DFT results

ordered WGe₀.₅Si₁.₅ (space group P4mm, tetragonal) by r2SCAN+SOC → V/N 13.8 Å3/atom
CsCl-type InPd, (111) biaxial strain, ε = +1% by r2SCAN+rVV10 → V/N 17.5 Å3/atom
Hf₃Ba₄O₁₀ (space group I4/mmm, tetragonal), at a pressure of 2 GPa by r2SCAN+D3(BJ) → V/N 15.1 Å3/atom
V₂NP (space group P6₃/mmc, hexagonal) by TPSS → V/N 10.9 Å3/atom